DFT results

HfPdCu4 (F-43m)
functional: r2SCAN-L
density of states within about 0.2 eV of the Fermi level: 0.479 states/eV per atom

In3GaSe3S (R3m)
functional: rVV10
volume: 28.5 Å³ per atom

La2 O2 Sb1 (I4/mmm, No. 139)
functional: OFR2
energy of formation: -2.85 eV per atom

Au1 Cl1 Cs1 Rb1 (F4̄3m, No. 216)
functional: r2SCAN
remark: without LO-TO splitting
top optical phonon: 90 cm⁻¹

C2 Na1 Pt1 Rb1 (P3m1, No. 156)
functional: PBEsol
volume: 22.8 Å³ per atom

Al1 F6 Li1 Rb2 (Fm3̄m, No. 225)
functional: PBEsol
lowest optical phonon at the zone centre (negative if imaginary): 111.8 cm⁻¹

Be3 Hg1 S3 Se1 (P3m1, No. 156)
functional: PBEsol
lowest optical phonon at the zone centre (negative if imaginary): 38.99 cm⁻¹

La4CdNiO4 (Cmmm)
functional: vdW-DF2
energy of formation: -2.62 eV per atom

Ag3 Pt1 (P6₃/mmc, No. 194)
functional: r2SCAN
resistivity from phonons at 300 K (in the basal plane): 3.178 μΩ cm
resistivity from phonons at 300 K (along c): 2.354 μΩ cm
electron-phonon coupling constant λ: 0.110
electrons' mean free path at 300 K: 42.25 nm

CrNbWN3 (P3m1)
functional: PBEsol
remark: not the ground state; doubtful
bulk modulus: 359 GPa

Au4 Ca1 Sr1 (C2/m, No. 12)
functional: PET-OMat-S (machine-learned potential)
highest zone-centre vibration of the computed cell: 172.3 cm⁻¹

VCo3Zn2 (P4/mmm)
functional: HSE06
remark: without LO-TO splitting
top optical phonon: 298 cm⁻¹